When a native carbon interstitial next to magnesium at the silicon position in 4H-SiC (4H polytype, charge +1, Cs symmetry, local vibrational mode: the 5th highest of 8, mostly of atoms other than the defect's C and Mg, in a phonon gap) is calculated with r2SCAN (remark: its lab check passed, but had no case like this), the wave number within the harmonic approximation is 699 cm⁻¹ and the harmonic vibrational wavenumber after ¹²C → ¹³C isotopic substitution of the defect's C is 698 cm⁻¹.
We ran HSE06 on r2SCAN+rVV10 geometries on zinc blende Zn0.67Mg0.33O with Ga on 8.33% of the cation sites and compensating vacancies on 4.17% of the cation sites (stress-free, one quasi-random Zn26Mg16Ga4O48 cell) (remark: not checked against measurements) and found that its E_VBM − E_VBM(wurtzite), aligned at the anions is -0.14 eV and its conduction band minimum relative to that of the wurtzite phase, anion-aligned is -0.11 eV.
We ran ωB97X-D3(BJ) on the ligand-exchange pathway from MoF₆ + Ga(CH₃)₃ to Mo(CH₃)F₅ + Ga(CH₃)₂F in the gas phase and found that its entropy of reaction at 298 K and 1 bar is 17.7 J/(mol K) and its change in zero-point energy on reaction is 5.2 kJ/mol.
We ran PBE0-D3(BJ)/SMD//B3LYP-D4 with 12 explicit outer waters on the aqueous equilibrium [Ru(C3H2O4)2(H2O)2]⁻ ⇌ [Ru(C3H2O4)2(OH)(H2O)]²⁻ + H⁺ (ligand, in any protonation state: malonate) (remark: the same calculation in ωB97M-V/SMD missed its lab check; the method's mean absolute error on like measurements is 2.2 log units) and found that its pK_a at 25 °C is 7.3.
We ran LC-ωPBE-D3(BJ)/SMD//B3LYP-D4 on the aqueous reaction HOCl + H15FOSi10 (SMILES O[Si]1(F)[SiH]2[SiH2][SiH]3[SiH2][SiH]([SiH2]2)[SiH2][SiH]1[SiH2]3) → HCl + H15FO2Si10 (SMILES O[Si]1(F)O[SiH]2[SiH2][SiH]3[SiH2][SiH]([SiH2]2)[SiH2][SiH]1[SiH2]3) (undissociated molecules at 1 mol/L in pure water, no explicit solvent) (remark: checked against only a few measurements) and found that its reaction Gibbs energy Δ_rG at 25 °C is -425.0 kJ/mol.
We ran r2SCAN on Mg on Ga's site next to O on As's site in zinc-blende GaAs [F-43m] (charge -2, Cs symmetry, local vibrational mode: the 3rd highest of 3) and found that its harmonic wavenumber shift Δν on substituting ¹⁸O for ¹⁶O at the defect's oxygen site is -1.7 cm⁻¹ and its ²⁴Mg → ²⁶Mg isotope shift of the harmonic frequency (defect Mg atom substituted) is -5.4 cm⁻¹.
We ran PBEsol ΔSCF on r2SCAN+rVV10 geometries on a surface Zn atom (bonded to 2 F and O, and to Cl of the adsorbate; 1.2 Å below the adsorbate-free surface's top heavy atom) beside reacted SiMe3Cl (split into C3H9Si (on F) and Cl (on Zn)) on fluorinated hexagonal (wurtzite) ZnO(101̄0) with a surface F density of 11.9 nm⁻² (coverage 0.75 per nm²) (remark: its lab check passed, but had no case like this; the surface is metastable, as it has a lower form; its calibration, in a metal, may not carry over; other products may be lower) and found that its BE(Zn 2p3/2) relative to E_vac of the surface prior to adsorption (single-line experimental calibration) is 1028.38 eV.
When the reaction Co(Me-amd)2* → Co(Me-amd)* + Me-amd* on Si-terminated CoSi2(111) precovered with 2.0 Me-amd per nm² (1.49 nm² cell, Me-amd: N,N'-dimethylacetamidinate) is calculated with r2SCAN+rVV10//rev-vdW-DF2 (remark: the same calculation in rev-vdW-DF2 missed its lab check on clean surfaces' barriers; the layer rearranges into a higher form than its reference, and a lower one may exist; no saddle was found on the path; may be bound too weakly, as this method favours another spin; the top lies below the separated reactants or products), the maximum energy along the proposed reaction path, relative to the adsorbed reactant is -0.03 eV and the peak energy of the proposed reaction pathway with respect to the gaseous reactant is -2.17 eV.
We ran r2SCAN on an O atom (bonded to 1 In, 1 Ga and 2 Zn; to 1 In, 1 Ga and 1 Zn without the defect; 3.69 Å from the defect) at interstitial H (charge +1; as a hydroxyl; nearest metals Ga at 2.4 Å, Ga at 2.6 Å, In at 2.8 Å, In at 3.1 Å and Zn at 3.3 Å) in low-density non-crystalline InGaZnO₄ (mass density 5.24 g/cm³) (remark: not checked against measurements; a learned potential made the glass; includes a lasting rearrangement of the glass; without the cell's charged background, about 0.2 eV higher per unit of positive charge; with the core hole its sign may differ) and found that its initial-state O 1s core-level binding energy shift relative to the O average in the defect-free film is 0.54 eV and its initial-state O 1s core-level shift (CLS) from the same atom's binding energy in the pristine structure is 0.68 eV.
When the etch step (*Si)2(*SiH)Si• + Br2(g) → (*Si)2(*SiH)SiBr + Br(g) (the dangling bond taking Br from Br2) on Si(100)-(2×1), with one H on each dimer atom (1.18 nm² cell) is calculated with rev-vdW-DF2//r2SCAN+rVV10 (remark: r2SCAN+rVV10 missed its lab check on barriers; no saddle was found; semilocal DFT tends to lower or remove radicals' barriers), the ΔE_overall (maximum of later-state minus earlier-state energy, incl. desorption) is 0.71 eV.
When a RuAl(110)/FE-Hf₀.₅Zr₀.₅O₂(001) (Pca2_1)/RuAl(110) junction at zero bias (short circuit) (8 cation planes thick, ordered alloy, CsCl-type RuAl strained to fit the film, abrupt single-domain model, polarization counted from cubic fluorite, with 1/2 O removed and 1/2 F added for each outermost cation at its top interface, polarized toward the top interface) is calculated with r2SCAN+rVV10 (remark: not checked against measurements), the zero-field P_z of the mid-film structure (cubic fluorite reference) is 59.7 μC cm⁻², the displacement field D in the middle of the film is 61.2 μC cm⁻², the relative change in out-of-plane lattice spacing from bulk to film center at the same in-plane lattice is -0.3 % and the mean cation–anion relative polar displacement along the plane normal in the bulk is 0.29 Å.
When the gas-phase abstraction Si(OCH3)4 + NH2 → Si(OCH2)(OCH3)3 + NH3 is calculated with PBE0-D3(BJ)//ωB97X-D3(BJ), the Δ_rH(298 K) is -44.5 kJ/mol.
When the reaction Si-CH3 + HBr → Si-Br + CH4 of one molecule with one Si-CH3 bond in low-k organosilicate glass (SiCOH) with a 1:3 CH3:Si ratio (Si₃₀C₁₀O₅₅H₃₀ supercell) (at the bond with the lowest transition state found) is calculated with r2SCAN on r2SCAN+rVV10 geometries (remark: barely checked against measurements; the glass is a bond-switching model; probably about 0.2 eV too low, to judge by coupled cluster on molecules), the activation energy E_a from the lowest-energy pre-reaction state at the bond is 1.70 eV.
When the aqueous cleavage of the Ta-O bond of TaO(OH)2-OTaO(OH)2 (a cluster model of Ta2O5) by H3PO4 (1 further explicit water, etchant at 1 mol/L, an alternative to the lowest path found, a path on which the metal first binds the new group) is calculated with r2SCAN-D4/SMD//B3LYP-D4 (remark: this method missed its lab check; the metal has fewer neighbors than in many solids, so may react far more easily than its film; the metal may hold too few waters; ωB97M-V's barriers on metals are below measured ones; forms with a further bridge, which can be much lower, were left out), the Gibbs energy of activation at 25 °C taken as the largest increase from the reactants or any preceding minimum is 65.0 kJ/mol.
We ran LAK on r2SCAN geometries on an O atom (bonded to 4 In; 3.28 Å from the defect) at an O vacancy (charge +2; the missing O was bonded to 2 In and 1 Zn; nearest metals Zn at 1.5 Å, In at 2.1 Å, Zn at 2.7 Å, In at 2.9 Å and Zn at 3.1 Å) in amorphous In-Zn oxide (In:Zn = 2:1) (remark: such values missed their lab check; a learned potential made the glass) and found that its C_Q(¹⁷O) is -1.89 MHz.
We ran ωB97M-V/SMD//B3LYP-D4 on the first intermediate in the aqueous cleavage of the Si-O bond of Si(OH)2F-OSi(OH)3 (a cluster model of SiO2) by H3PO4 (no further explicit waters, etchant at 1 mol/L, associative path; at this point: adduct) and found that its Si(central)–O(leaving) Wiberg index is 0.67, its IAO net charge q(Si) of the central atom is 1.95 e and its IAO charge on the leaving O is -1.02 e.